Computed values

Crystal & Symmetry & Case & Functional & Remark & Result & experimental value \\
\hline
MnIr$_3$ & P2/m & - & r²SCAN+rVV10 & - & net magnetization 0.0 μB/atom & - \\
LiTeF$_6$ & Fm$\bar{3}$m & - & DFT-HSE06 & doubtful: it includes the strain energy of another functional's geometry & ΔE$_f$ -2.2 eV per atom & - \\
In & I4/mmm & - & DFT-r2SCAN & - & theoretical electronic band gap 0.0 eV & band gap = 0 eV (a metal, no gap) \\
Au5GaSb & P4/mmm & - & DFT-PBEsol & - & DOS within ~0.2 eV of E$_F$ 0.263 states/eV per atom & - \\
CuSnSeS$_2$ & C2/m & on the lattice of PdSnSeS2 & DFT (LDA) & - & theoretical electronic band gap 0.0 eV & - \\
AgHg2GaS4 & I-42m & +1% biaxial strain in the (001) plane & DFT-r2SCAN & without LO-TO splitting & highest optical phonon frequency at Γ 332 1/cm & - \\
MnFeZn$_4$ & P4/mmm & +0.8% uniaxial strain along [100] & DFT-HSE06 & - & net magnetization 1.2 μB/atom & - \\
In$_2$GaN$_3$ & P$\bar{3}$m1 & +1.5% uniaxial strain along [0001] & PBEsol0 & - & theoretical electronic band gap 2.0 eV & - \\